* H at the Mo(110)/α-Al₂O₃(0001) coincidence interface with Al-terminated α-Al₂O₃, lowest-energy site, one solute atom per 0.77 nm², 11:4 surface unit cell match, twist angle 7.1°, Al₂O₃ strain 2.4% and -3.9%: DFT-r2SCAN (remark: an idealized interface, with no sites tried inside the Al2O3) shortest H-Mo distance from the solute 1.90 Å, shortest H-Al distance from the solute 2.44 Å, shortest H-O distance from the solute 2.61 Å, Bader charge of the H solute -0.48 e, Voronoi volume of the H solute 12.0 Å³